First-principles data

Task: estimate the HSE06-D3(BJ)//r2SCAN+rVV10 with a ωB97M-V cluster correction result for the etch step (*Ge)(*GeH)2GeH + HCl(g) → (*GeH)2GeHCl + *GeH (HCl breaking the Ge-Ge back bond) on Ge(110), with one H on each top Ge atom (1.36 nm² cell) (remark: r2SCAN+rVV10 missed its lab check on barriers).
Answer: activation energy from the adsorbed state 2.28 eV, TS energy relative to isolated reactants 2.14 eV, reverse barrier 2.19 eV and overall E_a (max. rise from any state to a later state) 2.28 eV

Q: What does r2SCAN give for a Zn atom (bonded to 4 O; 2.52 Å from the defect) at an O vacancy (charge +2; the missing O was bonded to 2 In and 2 Zn; nearest metals In at 2.4 Å, Zn at 2.5 Å, Zn at 2.7 Å, In at 2.8 Å and Zn at 2.9 Å) in amorphous indium-zinc oxide (1:2 In:Zn) (remark: not checked against measurements; a learned potential made the glass; includes a lasting rearrangement of the glass; without the cell's charged background, about 0.2 eV higher per unit of positive charge; with the core hole its sign may differ)?
A: The initial-state ΔBE(Zn 1s) vs. the Zn mean in the defect-free film is 0.75 eV and the initial-state chemical shift of the Zn 1s XPS binding energy from the same atom's defect-free value is 0.48 eV.

Task: estimate the HSE06 ΔSCF on r2SCAN+rVV10 geometries result for a C atom (bonded to 2 H, N and C; one of 6 alike) of intact adsorbed Ta(NtBu)(NEt2)3 on bare Si(100), with buckled dimers (p(2×2)) (coverage 0.42 per nm²) (remark: not checked against measurements; at best metastable, as a reacted form is lower).
Answer: core-level C 1s binding-energy shift (relative to C bonded to 2 H, N and C in gaseous Ta(NtBu)(NEt2)3, a mean over 6 such atoms) -0.31 eV

Task: estimate the B3LYP-D4/C-PCM with 12 explicit outer waters result for the [Ga(C9H6NO)(H2O)4]2+ cation in aqueous media (octahedral, singlet, ligand bound by 1 phenolic O and 1 ring N; ligand, in any protonation state: 8-hydroxyquinolinate).
Answer: d_mean(Ga–O_phenolic) 1.992 Å, mean coordination bond length ⟨Ga–N(ring)⟩ 2.045 Å, mean gallium–oxygen distance for inner-sphere water ligands 2.008 Å, H-bond count with outer waters (solute as donor) 8 and number of solute–outer water hydrogen bonds with the solute as acceptor 2